Calculated properties

crystal	symmetry	theory	remark	energy of mixing from BaC2 and SrC2 in the C2/c structure [meV/atom]
barium strontium carbide (BaSr3C8)	#5	r²SCAN+D3(BJ)-ATM	doubtful: it includes the strain energy of another functional's geometry	6.312